Simulation summary

Within DFT-PBEsol, SrBe3P3 (space group Pm-3n) is found to have a ρ of 3.06 g/cm^3 and an electronic DOS g(EF) of 0.14 per eV per atom.
Within DFT-r2SCAN, trigonal C5 Tc2 Ti4 (space group P-3m1, #164) is found to have a ρ of 6.46 g/cm^3, an atomisation energy per atom of 7.04 eV atom⁻¹ and an electronic DOS g(EF) of 0.271 per eV per atom.